orthorhombic B5N3P2 [Imm2, no. 44] / HSE / energy at which optical absorption first reaches 10 per micrometre: 4.371 eV / 589 nm reflectivity: 20.51 % / refractive index at 589 nm: 2.656 / extinction coefficient at 589 nm: 0.001 / refractive index at 193 nm: 3.445 / extinction coefficient at 193 nm: 0.972
cubic LaSeCl [F-43m, no. 216] / r²SCAN / energy at which optical absorption first reaches 10 per micrometre: 3.667 eV / 589 nm reflectivity: 18.15 % / refractive index at 589 nm: 2.484 / extinction coefficient at 589 nm: 0.000 / refractive index at 193 nm: 1.686 / extinction coefficient at 193 nm: 1.704
BeTe [P42/mnm] / GGA-PBEsol / energy at which optical absorption first reaches 10 per micrometre: 3.579 eV / 589 nm reflectivity: 25.38 % / refractive index at 589 nm: 3.030 / extinction coefficient at 589 nm: 0.001 / refractive index at 193 nm: 1.511 / extinction coefficient at 193 nm: 2.705 [measured: BeTe (F-43m): refractive index 2.65 (at 589 nm)]
tetragonal MgPb2S2Se [I4/mmm, no. 139] / LDA / energy at which optical absorption first reaches 10 per micrometre: 1.940 eV / 589 nm reflectivity: 44.63 % / refractive index at 589 nm: 4.867 / extinction coefficient at 589 nm: 0.857 / refractive index at 193 nm: 1.300 / extinction coefficient at 193 nm: 1.583